Calculated properties

formula  space group  functional  result
FeBa3Ge5O14  C2, no. 5  r2SCAN+U  electron mass (at 5° from a) 0.41 m_e; electron mass (along b) 0.42 m_e; electron mass (at 5° from the normal to the ab plane) 0.43 m_e
C4H16I4N2O2Pb  P2_1/c, no. 14  r2SCAN+rVV10  electron mass (along b) 0.25 m_e; electron mass (along c) 0.26 m_e; electron mass (normal to the bc plane) 23 m_e